Calculations on the initial uptake of bis(cyclopentadienyl)ruthenium with no inhibitor on Cu2O(100) with 5.6 bridging OH per nm² (a model of copper's native oxide) versus amorphous SiO2 with 4.1 OH per nm² (precursor at 10 Pa) with transition-state theory on optB88-vdW//r2SCAN+rVV10 (no better than guessing on published processes) (remark: r2SCAN+rVV10 missed its lab check on sticking probabilities; first steps on ideal surfaces, not a film's selectivity; one patch of a glass that a learned potential made; the slab has a lower form; this approach missed its lab check on selectivity; uptake on oxidised Cu is rough) yield a log10 of the uptake rate on oxidised Cu over that on SiO2 (150 °C) of 2.9, a log10 of the uptake rate on oxidised Cu over that on SiO2 (250 °C) of 1.5 and a log10 of the uptake rate on oxidised Cu over that on SiO2 (350 °C) of 0.6.